At the r²SCAN+rVV10 level, Pd2SiS4 [#129] shows an enthalpy of formation of -0.48 eV/atom.
According to PBE, Cr2Pt5Al [#123] has an enthalpy of formation of -0.44 eV/atom.
According to r2SCAN, FeOsCl8 [#15] has an enthalpy of formation of -0.81 eV/atom.
At the r2SCAN level, Co3NiB2 [Fmm2] shows an enthalpy of formation of -0.19 eV/atom.
According to r2SCAN, LiThON [#156] has an enthalpy of formation of -2.22 eV/atom.
At the r2SCAN level, CaMn2As2 [#139] shows an enthalpy of formation of -0.83 eV/atom.
According to r2SCAN, delafossite CuInO2 [R-3m] has an enthalpy of formation of -1.33 eV/atom.
At the r2SCAN level, BaAl2 [#191] shows an enthalpy of formation of -0.26 eV/atom.
At the HSEsol level, Na2CuBe3As3 [#44] shows an enthalpy of formation of -0.32 eV/atom.
According to r2SCAN, EuSi3 [#119] has an enthalpy of formation of -0.19 eV/atom.
At the r²SCAN+D4 level, Li4BiSe2I3 [#156] shows an enthalpy of formation of -1.14 eV/atom.
At the r2SCAN level, Sr8Fe3N8 [#12] shows an enthalpy of formation of -0.78 eV/atom.
At the r²SCAN+rVV10 level, Ca5Ru [I4/m] shows an enthalpy of formation of 0.10 eV/atom.
At the r2SCAN level, Ba3TiO5 [#108] shows an enthalpy of formation of -3.18 eV/atom.
At the r²SCAN+rVV10 level, RbAgLa2Se4 [#160] shows an enthalpy of formation of -1.76 eV/atom.
According to r²SCAN+rVV10, Cs2Sn2IBr5 [#127] has an enthalpy of formation of -1.30 eV/atom.